Simulation summary

S on O's site near the interface of amorphous HfO2 on monolayer MoS2, 1.2 Å into the amorphous HfO2 from interface 1, at a site bonded to 3 Hf by HSE06+D3(BJ) (remark: one site in one model; shallow levels aren't counted; includes a wider rearrangement of the stack; a more oxidized form may be more stable; a charge that is stable in HSE06 wasn't tried in r2SCAN) => most stable charge state for EF at the valence band maximum of monolayer MoS₂ 6 e, net charge of the most stable defect state when the Fermi level is aligned with the CBM of the MoS₂ monolayer 0.00 e